r²SCAN+rVV10 predicts that the reaction O-Sn(iPr)(NMe2)2* + H2O → O-Sn(iPr)(NMe2)(OH)* + HNMe2 (co-reactant's ligand exchange; following O-H* + Sn(iPr)(NMe2)3 → O-Sn(iPr)(NMe2)2* + HNMe2; the grafted Sn is bonded to one O of the surface) on hydroxylated rutile SnO2(110) with terminal OH at 4.7 nm⁻² and bridging OH at 4.7 nm⁻² (surface cell area 1.29 nm²) (remark: not checked against measurements; other bonds change too; sensitive to the slab's thickness) has a reaction energy ΔE, separated reactants → separated products of -0.27 eV, an energy of the adsorbed products relative to the separated reactants, before desorption of -1.05 eV and a desorption energy of the gaseous product of 0.77 eV. RPBE//rev-vdW-DF2 predicts that the reaction MoO2(acac)2* → MoO2(CH3C(O)CC(CH3)O)(acac)* + H* on Mo(110) precovered with 24.0 B per nm² (1.75 nm² cell, acac: acetylacetonate) (remark: the barrier may be too high, as the path starts above the reactants' lowest state; the search may have missed a lower arrangement of the layer) has a transition-state level on the energy profile, with the gas-phase reactant as zero of 0.82 eV. DD-PBE0 on HSE06 geometries predicts that Ca on Ga's site next to In on Ga's site in beta-Ga2O3 (space group C2/m) (charge +1, spin 1, on the Ga site with 6 O at a mean 2.00 Å and the Ga site with 6 O at a mean 2.00 Å, about C1 symmetry, nucleus: Ga with 4 O at 1.80 to 1.90 Å, 3.88 Å from the atom with the most spin) (remark: the isotropic part lacks core polarization) has an A_iso(⁶⁹Ga) of -38.2 MHz and a b(⁶⁹Ga) (axial hf term, A∥ = a + 2b) of 0.99 MHz. r²SCAN+rVV10 predicts that the etch step (*O)3SiBr + HCl(g) → (*O)2SiBrCl + *OH (HCl breaking the Si-O back bond) on α-cristobalite SiO2(101) slab terminated by 4.9 single Si–OH groups per nm² of surface (1.63 nm² supercell) (remark: this method missed its lab check on barriers) has an E_a (from the adsorbed state) of 1.83 eV.